Formula & Space group & Method & Elastic constant C13 [GPa] & Elastic constant C33 [GPa] & Elastic constant C44 [GPa] & Poisson's ratio (Hill average) & Longitudinal speed of sound in a polycrystal [km/s] & Transverse speed of sound in a polycrystal [km/s] \\
\hline
MgCdTe2 & P-4m2, No. 115 & PBEsol & 33.45 & 47.90 & 17.48 & 0.352 & 3.403 & 1.624 \\
TaGa3 & I4/mmm, No. 139 & PBEsol & 72.55 & 264.3 & 77.16 & 0.246 & 4.951 & 2.873 \\